Computed values

Nb5Pd4As4 (space group I4/m, No. 87), (110) facet, 7.4 Å film by vdW-DF2 => density of states within about 0.2 eV of the Fermi level 0.489 states/eV per atom
GdTe2 (space group P4/nmm, No. 129) by DFT-r2SCAN (remark: doubtful) => density of states within about 0.2 eV of the Fermi level 0.181 states/eV per atom
Sc5AsSe4 (space group Immm, No. 71), (100) facet, 3.8 Å film by DFT-HSE06 => density of states within about 0.2 eV of the Fermi level 0.595 states/eV per atom
YPdAuAg (space group I-4m2) by DFT-r2SCAN => density of states within about 0.2 eV of the Fermi level 0.484 states/eV per atom, mean Fermi velocity 4.885 10⁵ m/s
Sr2AgAl (space group P21/m, No. 11), (010) facet, 11.6 Å film by DFT (LDA) => density of states within about 0.2 eV of the Fermi level 0.766 states/eV per atom
TiIrAu, slab cut parallel to the (100) plane, about 13 Å thick (on the ordered crystal's own axes), with Cu for the outermost Au by DFT-PBEsol => density of states within about 0.2 eV of the Fermi level 0.827 states/eV per atom
SrLaCo (space group Cmcm, No. 63), (100) facet, 3.9 Å film by DFT-PBEsol (remark: doubtful: a label or description may not fit the structure that was computed) => density of states within about 0.2 eV of the Fermi level 1.458 states/eV per atom
TaW4S8Se2 (space group Cm), sheet, 2 layers by rVV10 => density of states within about 0.2 eV of the Fermi level 0.265 states/eV per atom
Pt3Al (space group Pm-3m) by DFT-PBEsol => density of states within about 0.2 eV of the Fermi level 0.656 states/eV per atom, mean Fermi velocity 3.867 10⁵ m/s
Co5Pt4 (space group I4/mmm, No. 139) by DFT-PBEsol => density of states within about 0.2 eV of the Fermi level 1.076 states/eV per atom, spin polarisation near the Fermi level -51.63 %, shear modulus (Hill average) 112.9 GPa, Young's modulus (Hill average) 294.0 GPa, elastic constant C11 421.0 GPa, elastic constant C12 133.9 GPa
CoAg2Cu (space group R3m, No. 160) by r2SCAN+rVV10 => density of states within about 0.2 eV of the Fermi level 0.458 states/eV per atom, mean Fermi velocity 6.038 10⁵ m/s, spin polarisation near the Fermi level -41.17 %, largest spin moment on one atom 2.070 μB
Mn2RuSn (space group F-43m, No. 216), (110) facet, 4.3 Å film by DFT-PBEsol => density of states within about 0.2 eV of the Fermi level 0.956 states/eV per atom, spin polarisation near the Fermi level 2.50 %, largest spin moment on one atom 3.609 μB
Mg2Rh2Si (space group P4/mbm, No. 127), (100) facet, 9.1 Å film by DFT-HSE06 => density of states within about 0.2 eV of the Fermi level 0.431 states/eV per atom
L21 DyAg2In, (110) facet, 4.9 Å film by TASK (remark: doubtful) => density of states within about 0.2 eV of the Fermi level 0.930 states/eV per atom
FeIr2Pt, (100) film, about 8 Å thick, with Co for the outermost Fe by DFT-r2SCAN => density of states within about 0.2 eV of the Fermi level 0.882 states/eV per atom, spin polarisation near the Fermi level -16.72 %, largest spin moment on one atom 3.249 μB
ordered TiIn0.5Ga0.5 (space group P4/mmm, No. 123), (110) facet, 6.1 Å film by DFT (LDA) => density of states within about 0.2 eV of the Fermi level 1.349 states/eV per atom
AgCu3 (space group P4/nmm, No. 129), (100) facet, 6.8 Å film by DFT-PBEsol => density of states within about 0.2 eV of the Fermi level 0.295 states/eV per atom
CaCuBi, (110) film, about 9 Å thick, with Ba for the outermost Ca by DFT-r2SCAN => density of states within about 0.2 eV of the Fermi level 0.177 states/eV per atom
CoNiInSb (space group P21, No. 4), (100) facet, 9.7 Å film by WC => density of states within about 0.2 eV of the Fermi level 0.934 states/eV per atom
AlB2-type TiB2 (space group P6/mmm, No. 191), (10-11) facet, 10.1 Å film by DFT (LDA) => density of states within about 0.2 eV of the Fermi level 0.317 states/eV per atom
HfGaAl (space group P4/nmm, No. 129), (100) facet, 7.7 Å film by DFT-HSE06 => density of states within about 0.2 eV of the Fermi level 0.433 states/eV per atom
Ta5Sn, slab cut parallel to the (010) plane, about 14 Å thick ({110} on the underlying cubic axes) by optB88-vdW => density of states within about 0.2 eV of the Fermi level 0.964 states/eV per atom
Fe5Si (space group Cmmm, No. 65), (010) facet, 17.7 Å film by HSEsol => density of states within about 0.2 eV of the Fermi level 0.352 states/eV per atom, spin polarisation near the Fermi level -36.58 %, largest spin moment on one atom 3.098 μB
Ca2Mg3Ag (space group P63/mmc, No. 194), (10-10) facet, 10.5 Å film by DFT-r2SCAN => density of states within about 0.2 eV of the Fermi level 0.705 states/eV per atom